Mg2CdZn3O6 (space group Pm, No. 6), neutral vacancy on the Zn sublattice (V_Zn) (site 3 of 3), 24 atoms per supercell by r2SCAN+D3(BJ)-ATM -> M_tot per cell 2 Bohr magnetons, maximum site-projected spin moment 0.399 Bohr magnetons